DFT results

We ran r²SCAN+rVV10 on the ligand transfer O* + SO2Cl2 → O-SO2Cl* + Cl*, which hands Cl to a top Mg atom (originally bonded to 5 O) on MgO (100) surface, no adsorbates (1.41 nm² supercell) (remark: the ligand ends on another atom) and found that its ΔE<sub>ZPE</sub> for the reaction, from isolated reactants to product is 0.04 eV.

We ran r²SCAN+rVV10 on the reaction MoO2Cl2 → MoOCl2* + O* (dissociative adsorption) on W(110) clean surface (1.13 nm² supercell) and found that its change in zero-point energy from the separated reactants to the product is 0.00 eV.

We ran r²SCAN+rVV10 on the etch step SF4(g) → 2 F (each on 1 Hf) + SF2 (on 1 O) (SF4 breaking its S-F bond) on bare a-HfO<sub>2</sub> (1.19 nm² supercell) (remark: one patch of a glass that a learned potential made) and found that its ΔE<sub>ZPE</sub> for the reaction, from isolated reactants to product is 0.00 eV.

When the reaction GeH3* → GeH* + H2(g) (elimination from an adsorbed fragment; the group's H leaves with one of its own H atoms) at two bonded surface atoms (Ge-GeH3 and Ge-H) on otherwise H-saturated Ge(110) (1.36 nm² supercell) is calculated with r²SCAN+rVV10 (remark: the surface rearranged as it relaxed), the zero-point correction to ΔE<sub>rxn</sub>, to the separated products is -0.17 eV.

When the reaction Si-F + HF → Si-F + HF of one molecule with one Si-F bond in fluorinated silicate glass (SiOF) containing 7 at.% F (Si<sub>36</sub>F<sub>8</sub>O<sub>68</sub> cell) (attack at a single representative 1.58 Å bond, on a four-coordinate Si with F at 1.58 Å and O at 1.60, 1.61 and 1.61 Å, departing F bound to 1 Si) is calculated with r²SCAN+rVV10 (remark: the glass is a bond-switching model; an exchange, so it measures only a rearrangement of the glass), the ΔE<sub>ZPE</sub> for the reaction of the free gas with the empty glass, with the by-product removed to the gas phase is 0.00 eV.

When the etch step (*NH)2(*O)Si(OH) + HF(g) → (*NH)2SiF(OH) + *OH (HF breaking the Si-O back bond, with a neighbouring group of the surface as the proton's relay) on amorphous Si<sub>2</sub>N<sub>2</sub>O surface bearing 1.7 NH<sub>2</sub> groups, 3.4 OH groups and 3.4 NH groups per square nanometer (site: Si, initial bonds: O 1.62 Å, O 1.66 Å, N 1.70 Å, N 1.73 Å, bond broken: 1.66 Å, cell area: 1.18 nm²) is calculated with r²SCAN+rVV10 (remark: its edge-sharing tetrahedra may be unusually reactive; one patch of a glass that a learned potential made; one site of one small amorphous model; the surface is metastable, as it has a lower form), the ΔZPE_rxn (separated reactants → product) is 0.07 eV.

When the reaction OH* + EtSH → SEt* + H2O (surface group's replacement) on hydroxylated hexagonal La2O3(0001), with 10.0 OH per nm² (1.20 nm² cell) is calculated with r²SCAN+rVV10 (remark: the product isn't quite the equation's), the change in the reaction energy on including ZPE, for separated reactants going to separated products is 0.02 eV.

When the etch step (*N)2(*NH)Si(NH2) + HCl(g) → (*N)(*NH)SiCl(NH2) + *NH (HCl breaking the Si-N back bond (to *N)) on beta-Si<sub>3</sub>N<sub>4</sub> (0001) surface bearing 6.0 NH<sub>2</sub> and 6.0 NH per nm² (1.50 nm² supercell) is calculated with r²SCAN+rVV10, the ΔE<sub>ZPE</sub> for the reaction, from isolated reactants to product is 0.14 eV.

When the etch step (*O)3Si(CH3) + HF(g) + HF(g) → (*O)3SiF + CH4(g) + HF(g) (HF replacing CH3, with a second HF as the proton's relay) on amorphous SiO2 with 4.1 Si-CH3 per nm² (at the Si that starts bonded to O at 1.61, O at 1.64, O at 1.66 and C at 1.84 Å, whose 1.84 Å bond breaks, 1.45 nm² cell) is calculated with r²SCAN+rVV10 (remark: may include the release of crowding strain; one patch of a glass that a learned potential made; one site of one small amorphous model), the ZPVE term in ΔE<sub>r</sub> (sep. reactants → sep. products) is 0.04 eV.

We ran r²SCAN+rVV10 on the etch step (*Ge)2(*SiH)GeH + Cl(g) → (*Ge)2(*SiH)Ge• + HCl(g) (Cl• taking H) on H-terminated Si<sub>0.5</sub>Ge<sub>0.5</sub>(100)-(2×1) with one H per dimer atom (cell area 1.22 nm²) (remark: one random arrangement of the alloy; without the halogen atom's spin-orbit coupling) and found that its ZPVE term in ΔE<sub>r</sub> (sep. reactants → sep. products) is -0.02 eV.

We ran r²SCAN+rVV10 on the reaction GeH2* → GeH* + H* (decomposition of an adsorbed fragment; the group's H moves to a surface Si atom that is bonded to its site) bridging neighbouring atoms of two dimers in one row (Si and Si) on clean Si(001)-(2×1) apart from the reaction site (2.36 nm² supercell) (remark: a state with two lone dangling bonds may have a lower, spin-polarized form) and found that its change in the calculated reaction energy on including ZPE is 0.00 eV.

We ran r²SCAN+rVV10 on the reaction O-H* + ZrCp(NMe2)3 → O-Zr(C5H5)(NMe2)2* + HNMe2 (first ligand exchange) on hydroxylated monoclinic-phase ZrO<sub>2</sub> (-111), bridging OH site density 4.5 per nm² (1.33 nm² supercell) and found that its change in the reaction energy on including ZPE, for separated reactants going to separated products is 0.01 eV.

We ran r²SCAN+rVV10 on the etch step *NbF2 + *F → NbF3(g) (the Nb is an adatom, and takes F from the terrace) on Nb(110) with 3.3 F per nm² on its terrace (1.23 nm² cell) (remark: the open-shell product is less sure) and found that its ZPVE correction to the reaction energy to the isolated products is -0.07 eV.

When the etch step *MoO2 + *Cl → MoO2Cl(g) (the Mo is an adatom, and takes Cl from the terrace) on (110) surface of molybdenum carrying 0.9 Cl per nm² on the terrace (1.12 nm² supercell) is calculated with r²SCAN+rVV10 (remark: the open-shell product is less sure), the ZPVE correction to the reaction energy to the isolated products is -0.02 eV.

When the reaction 2 Sb (top layer) → Sb2(g) + a dimer vacancy (desorption of a group V dimer) at the two atoms of one dimer (bare Sb and bare Sb) on biaxially strained (+3.0%) clean Si(001)-(2×1) (2.51 nm² supercell) is calculated with r²SCAN+rVV10, the zero-point correction to ΔE<sub>rxn</sub>, to the separated products is -0.06 eV.

We ran r²SCAN+rVV10 on the etch step *AlCl2 + *Cl → AlCl3(g) (the Al is an adatom, and takes Cl from the terrace) on NiAl(110) bearing 6.5 Cl per nm² on the terrace (0.92 nm² supercell) (remark: another form of the site takes a further ligand with no barrier) and found that its ZPVE correction to the reaction energy to the isolated products is -0.01 eV.